Formula & Space group & System & Theory & Result \\
\hline
Sr$_{2}$MnMoO$_{6}$ & I4/m & (101) slab, top layer half a plane of Mn, then O & r²SCAN+U & Δz of surface Mn (positive away from the slab center) -0.31 Å \\
tellurium(IV) fluoride & P2$_{1}$2$_{1}$2$_{1}$ & (100) slab, top layer F, then F (out of TeF), F, Te (out of TeF), F and F & r²SCAN+rVV10 & Δz of surface F (positive away from the slab center) -0.07 Å \\
HgP$_{2}$ & Pna2$_{1}$ & (100) slab, top layer Hg, then P & r²SCAN & Δz of surface Hg (positive away from the slab center) -0.49 Å \\
BaSr$_{2}$O$_{3}$ & P$\bar{3}$m1 & (10$\bar{1}$0) slab, top layer O (out of SrO), then Sr (out of SrO) and BaO & r²SCAN & Δz of surface O (positive away from the slab center) -0.47 Å \\